At the r²SCAN level, LaPd2As2 (I4/mmm) shows an electronic density of states near the Fermi level (within about 0.4 eV) of 0.310 states/eV per atom.
According to GGA-PBEsol, an O-on-P substitution (O_P) in NbP (P63/mmc, No. 194) (5.56% O substitution) has an electronic density of states near the Fermi level (within about 0.4 eV) of 0.405 states/eV per atom.
At the GGA-PBEsol level, CGe3Si4Sn2 (Cm, No. 8) shows an electronic density of states near the Fermi level (within about 0.4 eV) of 0.117 states/eV per atom.
At the r2SCAN+SOC level, a Ga-on-Ge substitution (Ga_Ge) in Co3GeNiSi3 (R3, No. 146) (1-in-4 replacement) shows an electronic density of states near the Fermi level (within about 0.4 eV) of 0.311 states/eV per atom.
According to rev-vdW-DF2, an I-on-Se substitution (I_Se) in Pd2SSeTe2 (Pm, No. 6) (1-in-4 replacement) has an electronic density of states near the Fermi level (within about 0.4 eV) of 0.462 states/eV per atom.
According to GGA-PBEsol, Fe4MnTa (P63mc, No. 186) has an electronic density of states near the Fermi level (within about 0.4 eV) of 1.228 states/eV per atom, a spin polarization P close to the Fermi level of -7.84 % and a largest single-site spin moment (m_max) of 3.000 μ_B.
According to GGA-PBEsol, a Hg-on-Al substitution (Hg_Al) (site 1 of 6) in Al6NiPt3 (P3m1, No. 156) (16.7% Hg substitution) has an electronic density of states near the Fermi level (within about 0.4 eV) of 0.289 states/eV per atom.
At the GGA-PBEsol level, a neutral Ta vacancy in TaRu3 (Pm-3m) (32-atom cell) shows an electronic density of states near the Fermi level (within about 0.4 eV) of 1.151 states/eV per atom.
According to RPBE, Zr substituting for Hf in HfTi2N3 (P-3m1) (1 in 4) has an electronic density of states near the Fermi level (within about 0.4 eV) of 0.378 states/eV per atom.
At the LAK level, a vanadium-on-Ti substitution in B4HfTi (P6/mmm, No. 191) (1-in-4 replacement) shows an electronic density of states near the Fermi level (within about 0.4 eV) of 0.175 states/eV per atom.
At the TPSS level, a neutral Zr antisite on the Ti site (Zr_Ti) in N2TiZr (R-3m, No. 166) (28 atoms per supercell) shows an electronic density of states near the Fermi level (within about 0.4 eV) of 0.394 states/eV per atom.
According to GGA-PBEsol, an Au-on-Ni substitution (Au_Ni) in CoNiSi4 (R-3m, No. 166) (1-in-4 replacement) has an electronic density of states near the Fermi level (within about 0.4 eV) of 0.193 states/eV per atom.
At the AM05 level, Sn3Ge8Si3 (Cm) shows an electronic density of states near the Fermi level (within about 0.4 eV) of 0.085 states/eV per atom.
According to GGA-PBEsol, a neutral As vacancy in Li2Fe2PAs (P4mm) (24-atom cell) has an electronic density of states near the Fermi level (within about 0.4 eV) of 0.536 states/eV per atom, a spin polarization P close to the Fermi level of -23.74 %, a total magnetic moment per cell of 5.483 μ_B and a largest single-site spin moment (m_max) of 1.761 μ_B.
According to DFT-LDA, a neutral missing S atom (Va_S) (next to 3 V) in S4VW (P-6m2, No. 187) (24 atoms per supercell) has an electronic density of states near the Fermi level (within about 0.4 eV) of 0.252 states/eV per atom, a total magnetic moment per cell of 0.001 μ_B and a largest single-site spin moment (m_max) of 0.000 μ_B.
At the r²SCAN level, Sr substituting for Th in ThSc3As4 (Pm-3m) (1 in 4) shows an electronic density of states near the Fermi level (within about 0.4 eV) of 0.202 states/eV per atom.
According to r²SCAN, an Ir-on-Pt substitution (Ir_Pt) in fluorite-type In2Pt (1-in-8 replacement) has an electronic density of states near the Fermi level (within about 0.4 eV) of 0.410 states/eV per atom.
At the GGA-PBEsol level, BaCu2O6Sr3 (C2, No. 5) shows an electronic density of states near the Fermi level (within about 0.4 eV) of 0.134 states/eV per atom.
According to PBE+D3(BJ), MoNb2S8W (Cm, No. 8) (remark: doubtful) has an electronic density of states near the Fermi level (within about 0.4 eV) of 0.430 states/eV per atom.
At the DFT-LDA level, a Mo-on-Re substitution (Mo_Re) in hexagonal B2Re (25% Mo substitution) shows an electronic density of states near the Fermi level (within about 0.4 eV) of 0.271 states/eV per atom.
According to GGA-PBE, an Au-on-Cu substitution (Au_Cu) (8-fold site) in CaCu5-type Cu5La (P6/mmm, No. 191) (10% Au substitution) has an electronic density of states near the Fermi level (within about 0.4 eV) of 0.590 states/eV per atom.
At the DFT-LDA level, a Mn-on-W substitution (Mn_W) in MoSi4W (Imma, No. 74) (25% Mn substitution) shows an electronic density of states near the Fermi level (within about 0.4 eV) of 0.184 states/eV per atom.
According to r2SCAN+SOC, Pt8S4SbSe11 (P3m1) has an electronic density of states near the Fermi level (within about 0.4 eV) of 0.216 states/eV per atom.
At the rev-vdW-DF2 level, an As-on-S substitution (As_S) (next to 1 Mo and 2 Ti) in Mo2S8TaTi (Pmm2, No. 25) (1-in-32 replacement) shows an electronic density of states near the Fermi level (within about 0.4 eV) of 0.496 states/eV per atom.